Q: What does HSE06 on r²SCAN geometries give for an interstitial Au impurity in hydrogenated silicon carbonitride dielectric (amorphous SiCN:H, [H] = 39 at.%) (+3 charge state, Fermi level at the middle of the gap, averaged over supercells using the most stable site in each) (remark: not checked against measurements; the glass is a bond-switching model; charge or spin leaves the guest in some cells; this method may prefer other sites)?
A: The solution energy referenced to the isolated Au atom is 4.03 eV.

Q: What does r²SCAN ΔSCF on HSE06 geometries give for an O atom (bonded to 1 H at 0.97 Å, 1 Zn at 2.01 Å and 1 In at 2.10 Å; bonded to the added H; 6.7 Å into the amorphous InGaZnO4 from the interface) at interstitial H (charge +1; 6.8 Å into the amorphous InGaZnO4 from the interface) in a stack of amorphous InGaZnO4 capped with amorphous HfO2 (remark: atoms' shifts narrowly missed their lab check; one small model of the interface)?
A: The change in the same atom's O 1s binding energy on introducing the defect is 1.84 eV.

Q: What does RPBE//rev-vdW-DF2 give for the reaction Ru(CH3)Cp(CO)2* → Ru(CH2)Cp(CO)2* + H* on Ru(0001) precovered with 10.1 O per nm² (surface cell area 1.59 nm²) (remark: the clean surface was searched harder than the layer; it binds differently on the clean surface)?
A: The transition-state energy relative to that on the clean surface, both referenced to the gas phase is 1.92 eV.

Q: What does harmonic transition-state theory on r²SCAN+rVV10//rev-vdW-DF2 give for CH2OH(ads) → CHOH(ads) + H(ads) on the Ir(100) surface (remark: the same calculation in rev-vdW-DF2 missed its lab check on barriers; the saddle is mainly another motion than the bond's breaking)?
A: The base-10 logarithm of the forward reaction rate constant in s⁻¹ at 200 °C is 9.8, the base-10 logarithm of the forward reaction rate constant in s⁻¹ at 300 °C is 10.4, the base-10 logarithm of the forward reaction rate constant in s⁻¹ at 400 °C is 10.9 and the common logarithm of the rate constant of the back reaction in s⁻¹ per site, at 300 °C and unit coverages is 3.4.

Q: What does r²SCAN+rVV10 give for the etch reaction ZnCl2(s) + H2O(g) → ZnCl(OH)(g) + HCl(g) of bulk ZnCl2 (Pna21)?
A: The overall reaction energy, normalised to the number of atoms removed is 2.58 eV.

Task: estimate the DD-r²SCAN result for Pd on Zr's site in monoclinic ZrO2 (P21/c) (net spin 2 μB at charge +2 and 1 μB at charge +1, in a metastable form at charge +2) (remark: the same atoms are lower as another defect; such values missed their lab check).
Answer: photon energy of vertical emission on electron capture at charge +2, if radiative 4.04 eV

Q: What does r²SCAN on r²SCAN+rVV10 geometries give for a C atom (bonded to H, 2 C and Sc; C-C 1.42 to 1.43 Å, C-Sc 2.44 Å) of intact adsorbed Sc(MeCp)3 on α-cristobalite SiO2(101) with 4.9 single silanols per nm² (coverage 0.61 per nm²) (remark: partly dissociated, with a bond stretched by over 18%)?
A: The net Bader charge of the carbon atom in the ground state is -0.28 e, the final-state partial charge on C from Bader analysis, including the charge of the core hole is -1.32 e and the Bader electron gain ΔN of the adsorbate in response to core ionization (overestimates the transferred charge) is 0.07.

Task: estimate the r²SCAN on HSE06 geometries result for a rhodium-for-silicon substitution in 4H-silicon carbide (P63mc) (4H polytype, charge -2, spin 3/2, on the hexagonal site of Si, about C3v symmetry, nucleus: Si with 4 C at 1.82 to 1.91 Å, 3.09 Å from the atom with the most spin, mean of 3 alike).
Answer: Voronoi spin population of the atom 0.022 electrons

Q: What does DFT-PBEsol give for Mg2 adsorbed on clean wurtzite ZnO(10-10) (best structure from the search, no reaction with the substrate) (remark: the same calculation in r2SCAN+rVV10 missed its lab check; rests on an intact structure that is metastable against reacting with the surface)?
A: The energy gain per atom on clustering of isolated adatoms (positive if clustering is favorable) is 0.13 eV, the E_detach (one atom to an isolated adatom) is 0.26 eV, the E_form per atom (vs. bulk metal) is -0.39 eV and the average binding energy per atom of the supported cluster, free-atom reference (positive = bound) is 2.11 eV.

Q: What does DFT-PBEsol give for polar Pca2₁ HfO2 containing Sc on 12.5% of cation sites together with compensating O-site vacancies on 3.12% of O sites (uniform switching through the tetragonal structure, (001) film, ε_biax = -2%, one quasirandom Hf28Sc4O62 cell) (remark: the same calculation in r2SCAN+rVV10 missed its lab check; the tetragonal structure is distorted; real films switch at far lower fields)?
A: The intrinsic coercive field from the maximum slope of the switching path, forward is 18.6 MV/cm and the ideal coercive field from the steepest point of the switching energy profile, backward is 10.4 MV/cm.

Task: estimate the ωB97M-V//ωB97X-D3(BJ) result for the gas-phase activation of CH4 by Ir(acac) to give the oxidative addition product IrH(acac)(CH3) (acac: acetylacetonate) (remark: this method missed its lab check on activation energies).
Answer: enthalpy change at 298 K from the separated reactants to the singlet activated complex of step 2 of 2 -79.7 kJ mol⁻¹

Q: What does r²SCAN-D4//ωB97X-D3(BJ) give for the gas-phase dissociative ionization e⁻ + Ta(NMe2)3 → Ta(NMe2)2 + NMe2⁺ (rearranged) + 2 e⁻ (remark: not checked against measurements)?
A: The thermochemical threshold at 0 K is 9.65 eV.

Q: What does harmonic transition-state theory on optB88-vdW//rev-vdW-DF2 give for the reaction Cu(P(CH3)3)(Cp)* → Cu(Cp)* + P(CH3)3* on Al-terminated θ-CuAl2(001) precovered with 3.3 (Cp) per nm² (surface cell area 1.83 nm²) (remark: the same calculation in rev-vdW-DF2 missed its lab check on clean surfaces' barriers; the barrier may be far too high, as the path may not begin at the reactant's lowest pose; the layer rearranges into a higher form than its reference, and a lower one may exist; the search may have missed a lower arrangement of the layer; may be too fast, as any rise to the separated fragments isn't counted)?
A: The base-10 logarithm of the forward reaction rate constant in s⁻¹ at 200 °C is -0.6, the base-10 logarithm of the forward reaction rate constant in s⁻¹ at 300 °C is 1.5, the base-10 logarithm of the forward reaction rate constant in s⁻¹ at 400 °C is 3.0 and the log10(reaction probability per collision from the gas) at 300 °C, site blocking by the layer ignored is -7.7.

Q: What does r²SCAN+rVV10 give for an N atom (bonded to 2 H and C, and to Mo of the surface; donating an H bond to O) of intact adsorbed (3-aminopropyl)triethoxysilane on bare Mo(110) (coverage 0.65 per nm²)?
A: The d_N-H is 1.02 Å, the d_N-C is 1.48 Å, the N–Mo bond length to the surface is 2.30 Å, the H···acceptor distance of the hydrogen bond donated to O is 2.21 Å and the z − z(top heavy atom of the adsorbate-free surface) is 2.4 Å.

Task: estimate the PBE0-D3(BJ) on r²SCAN+rVV10 geometries result for the reaction La-O + CH3OH → La-OCH3 + H-O of one molecule with one La-O bond in non-crystalline La2Si2O7 (at one typical 2.64 Å bond of the attacked LaO8 unit, leaving-group O attached to 1 Si and 3 La, its other bonds at 94°, 98° and 113° to this one) (remark: barely checked against measurements; a learned potential made the glass; other bonds change too; probably about 0.2 eV too low, to judge by coupled cluster on molecules; the search is unsure in glasses with a metal).
Answer: energy of the transition state with respect to the separated reactants (free molecule and glass) 1.89 eV and barrier height from the molecule's lowest-energy configuration adjacent to the bond 1.21 eV

Task: estimate the DFT-r2SCAN result for an O atom (bonded to 2 In and 1 Ga; 2.50 Å from the defect) at interstitial H (charge -1; as H on metal; nearest metals In at 1.8 Å, In at 2.3 Å, Ga at 2.4 Å, Ga at 2.6 Å and Ga at 2.9 Å) in amorphous ternary oxide containing indium and gallium in a mole ratio of 3 to 1 (remark: such values missed their lab check; a learned potential made the glass; it may ionize in a larger cell; usually not the lowest form at this charge).
Answer: oxygen-17 quadrupolar coupling C_Q 4.43 MHz and electric-field-gradient (EFG) asymmetry η 0.89

Task: estimate the DFT-HSE06 result for carbon on the oxygen site with added hydrogen near the interface of a-Al2O3 on a-In3GaZn2O8 (distance from interface 1 into the amorphous In3GaZn2O8: 2.3 Å) (remark: one site in one model; a metastable level; the glass itself may hold the carrier; this method missed its lab check).
Answer: defect level (0/-1) above E_V of a-In3GaZn2O8 2.18 eV

Q: What does DD-PBE0 on HSE06 geometries give for Mg on Al's site next to N on O's site in alpha-Al2O3 (R-3c) (charge +3, spin 1/2, about C1 symmetry, nucleus: Al with 6 O at 1.84 to 1.97 Å, 2.73 Å from the atom with the most spin) (remark: the isotropic part lacks core polarization)?
A: The ²⁷Al Fermi contact coupling A_iso is 17.3 MHz and the ²⁷Al dipolar hyperfine coupling b (A_∥ = a_iso + 2b) is 2.33 MHz.

Task: estimate the LAK on r²SCAN geometries result for an O atom (bonded to 4 In; 3.97 Å from the defect) at an O vacancy holding one H (charge +1; as H on metal; the missing O was bonded to 2 In and 2 Zn; nearest metals Zn at 1.9 Å, In at 2.0 Å, Zn at 2.3 Å, In at 2.4 Å and Zn at 3.3 Å) in amorphous In-Zn oxide (In:Zn = 1:2) (remark: such values missed their lab check; a learned potential made the glass).
Answer: oxygen-17 quadrupolar coupling C_Q 3.13 MHz

Task: estimate the r²SCAN+rVV10 result for a shorted capacitor of wurtzite GaN (0001) between IrO2-ended SrIrO3(001) electrodes (8 cation planes thick, cubic perovskite SrIrO3 strained to fit the film, single domain) (remark: not checked against measurements; an electrode reconstructed; an interface reacted; sensitive to spin).
Answer: out-of-plane electric field in the film (negative when opposite to the polarization) -1.0 MV/cm

Q: What does DFT-PBEsol give for the band of the O-H stretch of OH bonded to Si (one mode per cell) at the reacting site after the step O-H* + MoO2Cl2 → O-MoO2Cl* + HCl on Si(111), with one OH on each top Si atom (1.2 nm² cell) (remark: not checked against measurements; an idealized termination; the product may have lower forms; rough, from few k-points)?
A: The total in-plane IR intensity per cell (both components added) is 130 km/mol.

Task: estimate the r²SCAN molecular dynamics result for the recoil ejection of SiCl from the surface of Si0.5Ge0.5(100)-(2 × 1) with singly H-capped dimer atoms and 3.3 × 10¹⁴ cm⁻² of H replaced by Cl (single trajectory, recoil energy 8.046 eV, whole SiCl group kicked along the outward surface normal, 3 Si–Ge bonds to the surface, group's Si atom 1.93 Å below the topmost atom, 1.22 nm² cell, 0 K).
Answer: Δz of SiCl at 126.7 fs 3.52 Å, Δz of SiCl at 161.9 fs 4.01 Å and Δz of SiCl at 205.9 fs 4.52 Å

Task: estimate the r²SCAN+rVV10 result for the reaction Al-O + HCl → Al-Cl + H-O of one molecule with one Al-O bond in non-crystalline Al2SiO5 (at a typical 1.75 Å Al–O bond (attacked Al with CN = 4 to O, leaving O bound to 1 Si + 2 Al, angles 116° and 150° to the bond), at the saddle point) (remark: a learned potential made the glass; the attacked bond doesn't fully break; a higher saddle may lie on the way).
Answer: net Bader charge of the aluminum atom under attack 2.48 e, leaving O Bader charge -1.63 e, Bader charge of the chlorine from the molecule -0.61 e and QTAIM charge of the transferred H atom 0.47 e

Q: What does LDA on r²SCAN+rVV10 geometries give for an isolated slab with 6 metal-atom layers built from bulk P21/c ZrO2 in the (-111) orientation (1 substitutional Zn (surface-layer Zr site) and 1 V_O per 44 Å² supercell, clean slab) (remark: the same calculation in r2SCAN+rVV10 missed its lab check)?
A: The dopant segregation energy referenced to the mid-film site, negative when segregation is favored is -1.914 eV per Zn.

Task: estimate the HISS result for an O vacancy near the interface of Al2O3 on In-terminated InP(001) (3.5 Å into the amorphous Al2O3 from interface 1, the upper cation-terminated (001) face of InP against Al2O3, at a site bonded to 3 Al) (remark: one site in one model; one charge is only metastable; includes a wider rearrangement of the stack; a lower structure may be missing; the same calculation in HSE06 missed its lab check).
Answer: E(+2/+1) − E_V, with E_V of InP 2.72 eV and E(+2/0) − E_V, with E_V of InP 1.90 eV

Task: estimate the DFT-HSE06 result for O on As's site near the interface of Al2O3 on As-terminated In0.5Ga0.5As(001) (4.4 Å into the In0.5Ga0.5As from interface 1, the upper As-terminated (001) face of In0.5Ga0.5As against Al2O3, at a site bonded to 2 Ga + 2 In) (remark: one site in one model; shallow levels aren't counted; includes a wider rearrangement of the stack).
Answer: lowest-energy charge state with the Fermi level at the In0.5Ga0.5As valence band edge 1 e and stable defect charge state at E_F = E_C of In0.5Ga0.5As -1 e

Q: What does DFT-HSE06 give for a complex of a sulfur-for-nitrogen substitution and a scandium-for-aluminum substitution in w-aluminum nitride (charge 0, spin 1/2, about Cs symmetry, nucleus: N with 4 Al at 1.87 to 1.91 Å, 5.34 Å from the atom with the most spin) (remark: rough, as it's sensitive to the k-mesh)?
A: The smallest-magnitude principal value of the ¹⁴N hyperfine tensor is 3.50 MHz, the principal component of A(¹⁴N) with the second-largest magnitude is 3.52 MHz, the largest-magnitude principal value of the ¹⁴N hyperfine tensor is 3.99 MHz and the core-polarization correction to the ¹⁴N Fermi-contact hyperfine coupling is -0.04 MHz.

Q: What does transition-state theory on HSE06-D3(BJ)//r²SCAN+rVV10 give for the reaction NH3(g) → NH2* + H* (dissociative adsorption; NH2 goes to the In atom and H to the P atom) at two bonded surface atoms (bare In and bare P) on clean (110)-oriented InP surface (1.47 nm² supercell) (remark: r2SCAN+rVV10 missed its lab check on barriers)?
A: The log10 of the barrier-crossing rate in s⁻¹ per vacant site from the gas phase at 400 °C and 1 Torr is -4.3, the log10 of the barrier-crossing rate in s⁻¹ per vacant site from the gas phase at 550 °C and 1 Torr is -3.0, the log10 of the barrier-crossing rate in s⁻¹ per vacant site from the gas phase at 700 °C and 1 Torr is -2.1, the log10 of the rate constant (s⁻¹) for reaction from the adsorbed state at 400 °C is -2.9, the log10 of the rate constant (s⁻¹) for reaction from the adsorbed state at 550 °C is -0.1 and the log10 of the rate constant (s⁻¹) for reaction from the adsorbed state at 700 °C is 1.8.

Q: What does DFT-r2SCAN give for an O dangling bond (backed by one Si) with added H near the interface of SiO2 on Si0.5Ge0.5(001) strained to Si (5.5 Å into the amorphous SiO2 from interface 1) (remark: one site in one model; this method missed its lab check)?
A: The O-H bond distance, charge state 0 is 0.963 Å, the ω_e of the O-H stretch, charge state 0 is 3754 cm^-1, the anharmonically corrected O-H stretching frequency, q = 0 is 3551 cm^-1, the harmonic O-D stretching-mode wavenumber in the 0 charge state is 2733 cm^-1 and the O-D stretch frequency including anharmonicity, defect charge 0 is 2625 cm^-1.

Task: estimate the DD-r²SCAN result for a complex of a scandium-for-hafnium substitution and an oxygen vacancy in HfZrO4 (HZO) (Pc) (O position, neighbour shell 2 Hf + 2 Zr averaging 2.19 Å, spin moment 1 μB at q = -2, 0 μB at q = -3, metastable at q = -3) (remark: the pair isn't bound at some charges; the host also self-traps holes; such values missed their lab check).
Answer: full width at half maximum of the emission band at 0 K for hole capture at charge -3 0.48 eV

Task: estimate the RPBE//rev-vdW-DF2 result for I2 on MnP-type RhSi(011) (axes b < a < c), Si termination, precovered with 8.8 Cl per nm² (surface cell area 1.58 nm²) (remark: the same calculation in rev-vdW-DF2 missed its lab check on clean surfaces).
Answer: adsorption energy (negative values indicate binding) 0.62 eV

Task: estimate the r²SCAN+rVV10 result for a single V adatom on the Cu(111) surface (remark: this method missed its lab check on barriers).
Answer: activation energy for adatom hopping along the easiest direction 0.037 eV